Computed values

- InPd₅Se (P4/mmm): r2SCAN meta-GGA E_f -0.4 eV per atom
- Ir₃Sr₄C₅ (C2/m): r2SCAN meta-GGA modulus of rigidity (G) 30.1 GPa, tensile modulus 80.5 GPa, negative ratio of transverse to axial strain 0.34, volumetric mass density 7.15 g/cm³, bulk modulus 81.9 GPa, elastic anisotropy (universal index) 3.5
- IrNiY₃ (C2/m): r2SCAN meta-GGA minimum Ni–Ni interatomic distance 2.45 Å, Ni–Ir nearest-neighbor distance 2.66 Å, Y–Ir nearest-neighbor distance 2.78 Å, Y–Ni nearest-neighbor distance 2.80 Å
- Ga₉HfSc₂ (P4/mmm): r2SCAN meta-GGA position of the reflectivity dip 740 nm, reflectance at the dip minimum 62 %
- CaBeCl4 (I41/amd): r2SCAN meta-GGA E_hull 21 meV per atom, E_coh per atom 4.02 eV per atom, volumetric mass density 2.25 g/cm³
- CrHfAs (P-62m): r2SCAN meta-GGA mean combined spin moment of each Cr atom and the polarization it induces 2.5 Bohr magnetons
- BYNO (I4/m): r2SCAN meta-GGA n(O 2p) per atom summed over filled states 5.1, O 2p-band center vs. VBM (occupied states) -1.59 eV
- AlAsS4 (I222): r²SCAN with spin–orbit coupling spin-orbit-induced spin splitting in the valence band 3 meV, energy separation of the spin-split conduction bands 0.00 meV
- BeBrF (P2₁/c): HSE06 hybrid DFT computed energy gap 6.9 eV
- Pt₂Ca₂AsP (Pmc2₁): r2SCAN meta-GGA n(P 3p) per atom summed over filled states 4.1, P 3p-band center vs. E_F (occupied states) -4.27 eV
- kyawthuite (BiSbO4) (C2/c): r2SCAN meta-GGA modulus of rigidity (G) 64.2 GPa, tensile modulus 164 GPa, negative ratio of transverse to axial strain 0.28, volumetric mass density 8.11 g/cm³, bulk modulus 120 GPa, elastic anisotropy (universal index) 0.52
- Fe₃Ta₄ (P6/mmm): r2SCAN meta-GGA unscreened intraband plasma energy 4.18 eV, minimum unscreened ħω_p over polarizations 3.72 eV, lowest-energy plasmon 21.85 eV, solar absorptance α_s (opaque) 37 %, daylight transmittance of a 10 nm film 15 %, spectral width of the hyperbolic regime 0.00 eV
- AcBiOS2 (P4/nmm): r2SCAN meta-GGA n(Ac 5f) per atom summed over filled states 0.4, Ac 5f-band center vs. VBM (occupied states) -1.40 eV, n(O 2p) per atom summed over filled states 4.6, O 2p-band center vs. VBM (occupied states) -1.43 eV, n(S 3p) per atom summed over filled states 4.6, S 3p-band center vs. VBM (occupied states) -1.65 eV
- SnCd₂Cl₈ (I-42m): r²SCAN+rVV10 average volume per atom 29 Å^3/atom
- Ru₅Ti₄Zr (P4/mmm): r2SCAN meta-GGA ⟨ε_2^inter⟩ (800–2500 nm) 20
- hafnium titanate (P1): r2SCAN meta-GGA mean Bader charge on hafnium atoms 2.74 e, mean Bader charge on titanium atoms 2.37 e, mean Bader charge on oxygen atoms -1.28 e
- VNi6Zn (P4/mmm): r2SCAN meta-GGA density of states at the Fermi level 0.60 per eV per atom
- FeBrCl₂ (Imma): r²SCAN+U+rVV10 asymptotic Curie temperature -104 K
- Pd₂Mg₅Ba (Immm): r2SCAN meta-GGA small-sphere absorption in water over the 400–700 nm range 34 μm²/μm³, small-sphere absorption in water over the 700–1350 nm range 3.0 μm²/μm³
- RhV₁₂Ge₃ (Pmmm): r2SCAN meta-GGA mean Bader atomic volume of vanadium 11.5 Å^3, mean Bader atomic volume of rhodium 20.0 Å^3, mean Bader atomic volume of germanium 18.2 Å^3
- Ca2InAlF8 (P2/m): r2SCAN meta-GGA bandgap (r2SCAN, SOC not included) 2.44 eV
- beta-lithium beryllium silicate: r2SCAN meta-GGA electron effective mass m* 0.58 m_e
- Zn₃Pd₂Ce (P6/mmm): r2SCAN meta-GGA n(Ce 5d) per atom summed over filled states 2.5, Ce 5d-band center vs. E_F (occupied states) -2.33 eV, n(Ce 4f) per atom summed over filled states 1.1, Ce 4f-band center vs. E_F (occupied states) -0.37 eV, n(Pd 4d) per atom summed over filled states 9.4, Pd 4d-band center vs. E_F (occupied states) -3.28 eV
- Ag₂NaAsO₄ (I-42m): r2SCAN meta-GGA E_f -1.1 eV per atom